Computed values

V2Cr4C3N3 (P3m1) was studied in DFT (r2SCAN), where its mean atomic volume equals 8.3 A^3/atom.